Calculated properties

DFT-r2SCAN run on AlPtPdMn (space group F4̄3m, No. 216) finished: Bader volume averaged over Mn sites = 10.2 Å3, Bader volume averaged over Pd sites = 18.5 Å3, Bader volume averaged over Pt sites = 23.4 Å3, Bader volume averaged over Al sites = 6.2 Å3
r2SCAN+rVV10 run on C₁₃H₁₆O₂ (space group C2, No. 5) finished: Bader volume averaged over C sites = 9.3 Å3, Bader volume averaged over H sites = 6.5 Å3, Bader volume averaged over O sites = 16.3 Å3